With Boltzmann equation in r2SCAN+D4, with S's mass set to 79, we obtain for Ge4Se3S [P-1] (temperature: 300, mass of: S, mass: 79.0) a coherence fraction κ<sub>C</sub>/(κ<sub>P</sub> + κ<sub>C</sub>) at room temperature from r2SCAN BTE calculations with one element's mass modified of 4.00 %, a 4-phonon to total scattering rate ratio τ<sub>4ph</sub>⁻¹/τ<sub>tot</sub>⁻¹ for heat-carrying modes with one element's mass rescaled (phonon BTE, r2SCAN, 300 K) of 11.0 %, a phonon MFP at 50% κ<sub>L</sub> accumulation at room temperature from the r2SCAN BTE with the atomic mass of one element modified of 27.6 nm, a lattice thermal conductivity along the a axis at room temperature from the Boltzmann transport equation in r2SCAN with the atomic mass of one element changed of 4.96 W m-1 K-1, a phonon thermal conductivity along the b axis at room temperature from r²SCAN Boltzmann transport calculations with the mass of one atomic species modified of 5.15 W m-1 K-1 and a c-axis lattice thermal conductivity at room temperature from the Boltzmann transport equation in r2SCAN with the atomic mass of one element altered of 2.01 W m-1 K-1. Calculations on tetragonal LiAlSnSe<sub>4</sub> [I-4, no. 82] (temperature: 300, mass of: Li, mass: 107.9) with Boltzmann equation in r2SCAN+rVV10, with Li's mass set to 107.9 yield a coherence fraction κ<sub>C</sub>/(κ<sub>P</sub> + κ<sub>C</sub>) at room temperature from r2SCAN BTE calculations with one element's mass modified of 2.28 %, a 4-phonon to total scattering rate ratio τ<sub>4ph</sub>⁻¹/τ<sub>tot</sub>⁻¹ for heat-carrying modes with one element's mass rescaled (phonon BTE, r2SCAN, 300 K) of 8.0 %, a phonon MFP at 50% κ<sub>L</sub> accumulation at room temperature from the r2SCAN BTE with the atomic mass of one element modified of 71.0 nm, a lattice thermal conductivity along the a axis at room temperature from the Boltzmann transport equation in r2SCAN with the atomic mass of one element changed of 2.48 W m-1 K-1, a phonon thermal conductivity along the b axis at room temperature from r²SCAN Boltzmann transport calculations with the mass of one atomic species modified of 2.48 W m-1 K-1 and a c-axis lattice thermal conductivity at room temperature from the Boltzmann transport equation in r2SCAN with the atomic mass of one element altered of 3.59 W m-1 K-1. Calculations on zinc-blende BePo [F-43m] (temperature: 300, mass of: Be, mass: 24.0) with Boltzmann equation in r2SCAN+rVV10, with Be's mass set to 24 yield a coherence fraction κ<sub>C</sub>/(κ<sub>P</sub> + κ<sub>C</sub>) at room temperature from r2SCAN BTE calculations with one element's mass modified of 0.13 %, a 4-phonon to total scattering rate ratio τ<sub>4ph</sub>⁻¹/τ<sub>tot</sub>⁻¹ for heat-carrying modes with one element's mass rescaled (phonon BTE, r2SCAN, 300 K) of 41.4 %, a phonon MFP at 50% κ<sub>L</sub> accumulation at room temperature from the r2SCAN BTE with the atomic mass of one element modified of 299.2 nm, a lattice thermal conductivity along the a axis at room temperature from the Boltzmann transport equation in r2SCAN with the atomic mass of one element changed of 84.19 W m-1 K-1, a phonon thermal conductivity along the b axis at room temperature from r²SCAN Boltzmann transport calculations with the mass of one atomic species modified of 84.19 W m-1 K-1 and a c-axis lattice thermal conductivity at room temperature from the Boltzmann transport equation in r2SCAN with the atomic mass of one element altered of 84.19 W m-1 K-1. Calculations on monoclinic Ag<sub>2</sub>CdSnTe<sub>3</sub>Se [Cm, no. 8] (temperature: 300, mass of: Ag, mass: 63.5) with Boltzmann equation in r2SCAN+rVV10, with Ag's mass set to 63.5 yield a coherence fraction κ<sub>C</sub>/(κ<sub>P</sub> + κ<sub>C</sub>) at room temperature from r2SCAN BTE calculations with one element's mass modified of 13.69 %, a 4-phonon to total scattering rate ratio τ<sub>4ph</sub>⁻¹/τ<sub>tot</sub>⁻¹ for heat-carrying modes with one element's mass rescaled (phonon BTE, r2SCAN, 300 K) of 30.7 %, a phonon MFP at 50% κ<sub>L</sub> accumulation at room temperature from the r2SCAN BTE with the atomic mass of one element modified of 16.6 nm, a lattice thermal conductivity along the a axis at room temperature from the Boltzmann transport equation in r2SCAN with the atomic mass of one element changed of 0.94 W m-1 K-1, a phonon thermal conductivity along the b axis at room temperature from r²SCAN Boltzmann transport calculations with the mass of one atomic species modified of 0.91 W m-1 K-1 and a c-axis lattice thermal conductivity at room temperature from the Boltzmann transport equation in r2SCAN with the atomic mass of one element altered of 0.79 W m-1 K-1. Calculations on chalcopyrite ZnGeP<sub>2</sub> (temperature: 300, mass of: P, mass: 74.9) with Boltzmann equation in r2SCAN, with P's mass set to 74.9 yield a coherence fraction κ<sub>C</sub>/(κ<sub>P</sub> + κ<sub>C</sub>) at room temperature from r2SCAN BTE calculations with one element's mass modified of 0.97 %, a 4-phonon to total scattering rate ratio τ<sub>4ph</sub>⁻¹/τ<sub>tot</sub>⁻¹ for heat-carrying modes with one element's mass rescaled (phonon BTE, r2SCAN, 300 K) of 6.8 %, a phonon MFP at 50% κ<sub>L</sub> accumulation at room temperature from the r2SCAN BTE with the atomic mass of one element modified of 195.3 nm, a lattice thermal conductivity along the a axis at room temperature from the Boltzmann transport equation in r2SCAN with the atomic mass of one element changed of 28.41 W m-1 K-1, a phonon thermal conductivity along the b axis at room temperature from r²SCAN Boltzmann transport calculations with the mass of one atomic species modified of 28.41 W m-1 K-1 and a c-axis lattice thermal conductivity at room temperature from the Boltzmann transport equation in r2SCAN with the atomic mass of one element altered of 28.35 W m-1 K-1. With Boltzmann equation in r2SCAN, with U's mass set to 183.8, we obtain for double perovskite Sr<sub>2</sub>ZnUO<sub>6</sub> (temperature: 300, mass of: U, mass: 183.8) a coherence fraction κ<sub>C</sub>/(κ<sub>P</sub> + κ<sub>C</sub>) at room temperature from r2SCAN BTE calculations with one element's mass modified of 21.05 %, a 4-phonon to total scattering rate ratio τ<sub>4ph</sub>⁻¹/τ<sub>tot</sub>⁻¹ for heat-carrying modes with one element's mass rescaled (phonon BTE, r2SCAN, 300 K) of 8.8 %, a phonon MFP at 50% κ<sub>L</sub> accumulation at room temperature from the r2SCAN BTE with the atomic mass of one element modified of 9.4 nm, a lattice thermal conductivity along the a axis at room temperature from the Boltzmann transport equation in r2SCAN with the atomic mass of one element changed of 2.65 W m-1 K-1, a phonon thermal conductivity along the b axis at room temperature from r²SCAN Boltzmann transport calculations with the mass of one atomic species modified of 2.44 W m-1 K-1 and a c-axis lattice thermal conductivity at room temperature from the Boltzmann transport equation in r2SCAN with the atomic mass of one element altered of 2.73 W m-1 K-1. With Boltzmann equation in r2SCAN+rVV10, with As's mass set to 121.8, we obtain for GaGe2As [I-42d] (temperature: 300, mass of: As, mass: 121.8) a coherence fraction κ<sub>C</sub>/(κ<sub>P</sub> + κ<sub>C</sub>) at room temperature from r2SCAN BTE calculations with one element's mass modified of 0.82 %, a 4-phonon to total scattering rate ratio τ<sub>4ph</sub>⁻¹/τ<sub>tot</sub>⁻¹ for heat-carrying modes with one element's mass rescaled (phonon BTE, r2SCAN, 300 K) of 8.9 %, a phonon MFP at 50% κ<sub>L</sub> accumulation at room temperature from the r2SCAN BTE with the atomic mass of one element modified of 166.7 nm, a lattice thermal conductivity along the a axis at room temperature from the Boltzmann transport equation in r2SCAN with the atomic mass of one element changed of 25.21 W m-1 K-1, a phonon thermal conductivity along the b axis at room temperature from r²SCAN Boltzmann transport calculations with the mass of one atomic species modified of 25.21 W m-1 K-1 and a c-axis lattice thermal conductivity at room temperature from the Boltzmann transport equation in r2SCAN with the atomic mass of one element altered of 23.84 W m-1 K-1. Calculations on rhombohedral HgGa<sub>4</sub>As<sub>4</sub>Se [R3m, no. 160] (temperature: 300, mass of: Hg, mass: 69.7) with Boltzmann equation in r2SCAN, with Hg's mass set to 69.7 yield a coherence fraction κ<sub>C</sub>/(κ<sub>P</sub> + κ<sub>C</sub>) at room temperature from r2SCAN BTE calculations with one element's mass modified of 4.32 %, a 4-phonon to total scattering rate ratio τ<sub>4ph</sub>⁻¹/τ<sub>tot</sub>⁻¹ for heat-carrying modes with one element's mass rescaled (phonon BTE, r2SCAN, 300 K) of 20.1 %, a phonon MFP at 50% κ<sub>L</sub> accumulation at room temperature from the r2SCAN BTE with the atomic mass of one element modified of 21.2 nm, a lattice thermal conductivity along the a axis at room temperature from the Boltzmann transport equation in r2SCAN with the atomic mass of one element changed of 5.87 W m-1 K-1, a phonon thermal conductivity along the b axis at room temperature from r²SCAN Boltzmann transport calculations with the mass of one atomic species modified of 5.87 W m-1 K-1 and a c-axis lattice thermal conductivity at room temperature from the Boltzmann transport equation in r2SCAN with the atomic mass of one element altered of 2.15 W m-1 K-1. With Boltzmann equation in r2SCAN+rVV10, with Ge's mass set to 28.1, we obtain for triclinic GeAsS [P-1, no. 2] (temperature: 300, mass of: Ge, mass: 28.1) a coherence fraction κ<sub>C</sub>/(κ<sub>P</sub> + κ<sub>C</sub>) at room temperature from r2SCAN BTE calculations with one element's mass modified of 0.54 %, a 4-phonon to total scattering rate ratio τ<sub>4ph</sub>⁻¹/τ<sub>tot</sub>⁻¹ for heat-carrying modes with one element's mass rescaled (phonon BTE, r2SCAN, 300 K) of 12.0 %, a phonon MFP at 50% κ<sub>L</sub> accumulation at room temperature from the r2SCAN BTE with the atomic mass of one element modified of 57.1 nm, a lattice thermal conductivity along the a axis at room temperature from the Boltzmann transport equation in r2SCAN with the atomic mass of one element changed of 6.96 W m-1 K-1, a phonon thermal conductivity along the b axis at room temperature from r²SCAN Boltzmann transport calculations with the mass of one atomic species modified of 16.40 W m-1 K-1 and a c-axis lattice thermal conductivity at room temperature from the Boltzmann transport equation in r2SCAN with the atomic mass of one element altered of 4.22 W m-1 K-1. With Boltzmann equation in r2SCAN, with In's mass set to 27, we obtain for tetragonal Cu<sub>2</sub>InAlS<sub>4</sub> [I-4, no. 82] (temperature: 300, mass of: In, mass: 27.0) a coherence fraction κ<sub>C</sub>/(κ<sub>P</sub> + κ<sub>C</sub>) at room temperature from r2SCAN BTE calculations with one element's mass modified of 2.61 %, a 4-phonon to total scattering rate ratio τ<sub>4ph</sub>⁻¹/τ<sub>tot</sub>⁻¹ for heat-carrying modes with one element's mass rescaled (phonon BTE, r2SCAN, 300 K) of 13.8 %, a phonon MFP at 50% κ<sub>L</sub> accumulation at room temperature from the r2SCAN BTE with the atomic mass of one element modified of 167.9 nm, a lattice thermal conductivity along the a axis at room temperature from the Boltzmann transport equation in r2SCAN with the atomic mass of one element changed of 5.00 W m-1 K-1, a phonon thermal conductivity along the b axis at room temperature from r²SCAN Boltzmann transport calculations with the mass of one atomic species modified of 5.00 W m-1 K-1 and a c-axis lattice thermal conductivity at room temperature from the Boltzmann transport equation in r2SCAN with the atomic mass of one element altered of 4.68 W m-1 K-1. With Boltzmann equation in r2SCAN, with As's mass set to 16, we obtain for boron subarsenide (B<sub>6</sub>As) (temperature: 300, mass of: As, mass: 16.0) a coherence fraction κ<sub>C</sub>/(κ<sub>P</sub> + κ<sub>C</sub>) at room temperature from r2SCAN BTE calculations with one element's mass modified of 0.17 %, a 4-phonon to total scattering rate ratio τ<sub>4ph</sub>⁻¹/τ<sub>tot</sub>⁻¹ for heat-carrying modes with one element's mass rescaled (phonon BTE, r2SCAN, 300 K) of 0.80 %, a phonon MFP at 50% κ<sub>L</sub> accumulation at room temperature from the r2SCAN BTE with the atomic mass of one element modified of 557.8 nm, a lattice thermal conductivity along the a axis at room temperature from the Boltzmann transport equation in r2SCAN with the atomic mass of one element changed of 175.61 W m-1 K-1, a phonon thermal conductivity along the b axis at room temperature from r²SCAN Boltzmann transport calculations with the mass of one atomic species modified of 175.61 W m-1 K-1 and a c-axis lattice thermal conductivity at room temperature from the Boltzmann transport equation in r2SCAN with the atomic mass of one element altered of 171.25 W m-1 K-1. Calculations on skutterudite Sn3Ir2S3 [R-3] (temperature: 300, mass of: S, mass: 79.0) with Boltzmann equation in r2SCAN, with S's mass set to 79 yield a coherence fraction κ<sub>C</sub>/(κ<sub>P</sub> + κ<sub>C</sub>) at room temperature from r2SCAN BTE calculations with one element's mass modified of 2.69 %, a 4-phonon to total scattering rate ratio τ<sub>4ph</sub>⁻¹/τ<sub>tot</sub>⁻¹ for heat-carrying modes with one element's mass rescaled (phonon BTE, r2SCAN, 300 K) of 2.1 %, a phonon MFP at 50% κ<sub>L</sub> accumulation at room temperature from the r2SCAN BTE with the atomic mass of one element modified of 127.1 nm, a lattice thermal conductivity along the a axis at room temperature from the Boltzmann transport equation in r2SCAN with the atomic mass of one element changed of 6.66 W m-1 K-1, a phonon thermal conductivity along the b axis at room temperature from r²SCAN Boltzmann transport calculations with the mass of one atomic species modified of 6.66 W m-1 K-1 and a c-axis lattice thermal conductivity at room temperature from the Boltzmann transport equation in r2SCAN with the atomic mass of one element altered of 7.51 W m-1 K-1.